First-principles data

Task: estimate the HSE06 result for LaPt₂As₂ [I4/mmm] (remark: doubtful: it includes the strain energy of another functional's geometry).
Answer: heat of formation -1.04 eV/atom

Task: estimate the PET-OMAD-S (machine-learned potential) result for TiNbTaN₃ [Cm].
Answer: heat of formation -1.48 eV/atom

Q: What does LDA give for Al₂B₄As₃P₃ [Cm] (remark: doubtful: it includes the strain energy of another functional's geometry)?
A: The heat of formation is -0.09 eV/atom.

Q: What does PBEsol give for MgCdMo₂N₄ [P3̄m1]?
A: The heat of formation is -0.58 eV/atom.

Q: What does HSE06 give for Ta₃Nb₅Au₂ [Amm2]?
A: The heat of formation is -0.07 eV/atom.

Task: estimate the PBEsol result for Pb3Mg3Se5Te [P3m1].
Answer: heat of formation -0.67 eV/atom

Task: estimate the PET-OMat-S (machine-learned potential) result for TiMo2Zr6N3 [C2/m].
Answer: heat of formation -0.76 eV/atom

Q: What does PBEsol give for ScAuS₂ [R3m]?
A: The heat of formation is -1.12 eV/atom.

Task: estimate the r2SCAN result for ZnSc₂GeN₄ [I4̄].
Answer: heat of formation -1.05 eV/atom

Task: estimate the LDA result for Ba2IrAuN [P4/mmm].
Answer: heat of formation -0.80 eV/atom

Q: What does r2SCAN give for In₃AlP₃Bi [R3m]?
A: The heat of formation is -0.28 eV/atom.

Task: estimate the PBEsol result for Mg₂PdH₄ [I4/mmm].
Answer: heat of formation -0.27 eV/atom